Calculated properties

- Mn2GaGe (I4mm), (100) surface, 8.1 Å film: DFT (PBEsol) (remark: doubtful) electronic density of states near the Fermi level (within about 0.2 eV) 0.611 states/eV per atom, spin polarisation of the electronic states near the Fermi level 26.44 %, largest on-site spin moment 2.989 Bohr magnetons
- In5 Sn1(10-10) (R32, #155), 4.9 Å slab: DFT (r2SCAN) vacuum work function 4.20 eV